[HSE06] 2% biaxially compressed free-standing ML 2H-WSe2 containing one Cl_Se defect (remark: a lower bound, as the guest's own compounds aren't counted; not checked against measurements): energy of formation when neutral, tungsten-rich, taking chlorine from Cl2 gas = 0.51 eV, energy of formation when neutral, selenium-rich, taking chlorine from Cl2 gas = 1.46 eV